* isolated slab with 3 metal-atom layers built from bulk P42/nmc ZrO2 in the (100) orientation, indexed on a 3.6 × 3.6 × 5.2 Å cell, bare: one-shot HSE06 on r2SCAN+rVV10 orbitals and geometries (remark: not checked against measurements; the film left that phase as it relaxed, and what it became depends on the search) excess energy per surface area (mean of both faces, relative to the crystal) 1.225 J/m², energy relative to the bulk monoclinic (P21/c) phase 1050.1 meV per cation
* free-standing Hf0.5Zr0.5O2 slab (parent phase: polar orthorhombic Pca21, orientation: (001), cation layers: 8), polar axis c, Hf and Zr in alternate planes, bare, faces named by its polarization as cut: one-shot HSE06 on r2SCAN+rVV10 orbitals and geometries (remark: not checked against measurements; the film left that phase as it relaxed, and what it became depends on the search) excess energy per surface area (mean of both faces, relative to the crystal) 1.466 J/m², energy relative to the bulk monoclinic (P21/c) phase 369.2 meV per cation
* free-standing HfO2 slab (parent phase: polar orthorhombic Pca21, orientation: (011), cation layers: 8), polar axis c, with 1 H2O taken up on each face per 37 Å² cell: r2SCAN+rVV10 (remark: not checked against measurements; includes the effect of the field from its faces' net charge) excess energy per surface area (mean of both faces, relative to the crystal and free H2O at 0 K) 1.238 J/m², energy relative to the bulk monoclinic (P21/c) phase and free H2O at 0 K 403.4 meV per cation
* (0001) slab in vacuum with 2 cation layers cleaved from bulk wurtzite GaN (space group P6_3mc), bare, faces named by its polarization as cut: one-shot HSE06 on r2SCAN+rVV10 orbitals and geometries (remark: not checked against measurements; the film left that phase as it relaxed, and what it became depends on the search) excess energy per surface area (mean of both faces, relative to the crystal) 1.219 J/m², energy relative to the bulk wurtzite (P63mc) phase 668.5 meV per cation
* (0001) slab in vacuum with 7 cation layers cleaved from bulk wurtzite ZnO (space group P6_3mc), bare: r2SCAN+rVV10 (remark: not checked against measurements; unsure, as the film's gap is nearly or fully closed in r2SCAN+rVV10; includes the effect of the field from its faces' net charge) excess energy per surface area (mean of both faces, relative to the crystal) 2.076 J/m², energy relative to the bulk wurtzite (P63mc) phase 334.7 meV per cation
* (0001) slab in vacuum with 2 cation layers cleaved from bulk wurtzite AlN (space group P6_3mc), bare, faces named by its polarization as cut: r2SCAN on r2SCAN+rVV10 geometries (remark: not checked against measurements; the film left that phase as it relaxed, and what it became depends on the search) excess energy per surface area (mean of both faces, relative to the crystal) 1.426 J/m², energy relative to the bulk wurtzite (P63mc) phase 741.4 meV per cation, vacuum level at the polarization's positive face minus that at its negative face 0.00 eV